low-density amorphous InGaZnO4 (4.75 g/cm³), O atom (bonded to 2 In and 1 Ga; 2.66 Å from the defect) at interstitial H (charge -1; as a hydroxyl; nearest metals Ga at 2.4 Å, In at 2.5 Å, Zn at 2.7 Å, In at 2.9 Å and In at 3.0 Å)
functional: HSE06 on r2SCAN geometries
remark: such values missed their lab check; a learned potential made the glass; metals trap two of the electrons, and in HSE06 such forms are almost never as stable as charge +1
NQCC C_Q for ¹⁷O: 5.35 MHz